DFT results

Task: estimate the PBEsol result for SnSi3C (R3m).
Answer: cell volume per atom 18 Å³ per atom

Task: estimate the HISS result for HfZr5AlAs2 (Amm2).
Answer: cell volume per atom 20 Å³ per atom

Q: What does r2SCAN give for Ca3Zn2Ga (P-3m1)?
A: The cell volume per atom is 24 Å³ per atom.

Q: What does r²SCAN+SOC give for Si3CSn2 (Cm)?
A: The cell volume per atom is 20 Å³ per atom.